Q: What does HSEsol give for A15 V3Sn (space group Pm-3n)?
A: The calculated bandgap energy is 0.0 eV.
Experimentally, it has a band gap of 0 eV (A15, a metal, no gap).

Task: estimate the MACE-MPA-0 (machine-learned potential) result for ordered Hf₀.₅Ti₀.₅PdNiAl (space group No. 115) (1/1 SL).
Answer: ΔHf -0.7 eV/atom

Q: What does DFT (r2SCAN) give for WCo5 (space group Cmmm)?
A: The calculated bandgap energy is 0.0 eV.

Task: estimate the DFT (PBEsol) result for Mn₂NiPdAl₄ (space group No. 47) (2/2 SL).
Answer: density ρ 6.235 g/cc, average nearest-neighbor distance 2.530 Å, lattice parameter along the a axis 2.817 Å, unit-cell edge length b 6.404 Å, c-axis lattice parameter 11.31 Å and Pd–neighbour distance averaged over the 12 closest atoms 2.686 Å

Task: estimate the hybrid DFT (HSE06) result for Mg2ZnAs2 (space group P3m1).
Answer: ΔHf -0.6 eV/atom

Task: estimate the hybrid DFT (HSE06) result for ZrPdGa (space group No. 194).
Answer: mean atomic volume 17 Å³ per atom

Task: estimate the DFT (r2SCAN) result for CoCuNiSi3 (space group R3m).
Answer: ΔHf -0.2 eV/atom

Q: What does PET-OMat-S (machine-learned potential) give for CaMgGeSiN₄ (space group No. 1) (2/2 SL)?
A: The isotropic shear modulus μ (Hill approximation) is 60.32 GPa, the Young's modulus (Voigt–Reuss–Hill average) is 155.2 GPa, the isotropic Poisson ratio (VRH) is 0.287, the vL (polycrystal) is 7.340 km/s, the transverse wave speed cT in a polycrystalline solid is 4.015 km/s and the Debye temperature derived from elastic moduli is 578.0 K.

Q: What does HSEsol give for TiGeO₄ (space group No. 113) (2/2 SL)?
A: The median optical transition energy E_med is 8.473 eV.

Task: estimate the HSEsol result for ordered Si₀.₅Ge₀.₅ (space group No. 4) (2/2 SL).
Answer: strong-absorption onset (α = 10 μm⁻¹) 1.818 eV, 589 nm reflectivity 53.99 %, index of refraction at 589 nm 6.181, optical extinction coefficient at a wavelength of 589 nm 1.472, index of refraction at 193 nm 1.045 and optical extinction coefficient at a wavelength of 193 nm 2.820

Task: estimate the DFT (r2SCAN) result for YLuCr2O8 (space group Pmma) (2 + 2 superlattice).
Answer: magnetization M 0.2 μ_B/atom

Q: What does SG4 give for TiO₂ (titanium dioxide) (space group No. 141)?
A: The calculated bandgap energy is 3.3 eV.
Experiment gives TiO2 (phase not stated) a band gap of 3.2 eV (pure).

Task: estimate the r²SCANh result for PbS₂ (lead(IV) sulfide) (space group No. 58).
Answer: strong-absorption onset (α = 10 μm⁻¹) 1.905 eV, 589 nm reflectivity 30.62 %, index of refraction at 589 nm 3.230, optical extinction coefficient at a wavelength of 589 nm 0.855, index of refraction at 193 nm 1.853 and optical extinction coefficient at a wavelength of 193 nm 1.751

Task: estimate the hybrid DFT (HSE06) result for La2SeSF2 (space group P21/m) (2 + 2 superlattice).
Answer: S–neighbour distance averaged over the 13 closest atoms 3.236 Å and Se–neighbour distance averaged over the 13 closest atoms 3.272 Å

Q: What does MS-PBEl give for ordered Si₀.₅Ge₀.₅SeS (space group No. 4) (2/2 SL)?
A: The calculated bandgap energy is 2.3 eV.

Q: What does SevenNet-l3i5 (machine-learned potential) give for CdSnN₂ (cadmium tin nitride) (space group No. 122)?
A: The ΔHf is 0.2 eV/atom.